Simulation summary

Formula & Case & Functional & Remark & Quadrupole coupling constant C_Q of ¹¹⁵In [MHz] & EFG tensor asymmetry \\
\hline
amorphous InGaZnO$_4$ quenched at 3 K/ps & In atom (bonded to 4 O at 2.04 to 2.19 Å), no defects, quench #7 & DFT-r2SCAN & such values missed their lab check, which had only other elements; a learned potential made the glass & -311 & 0.51 \\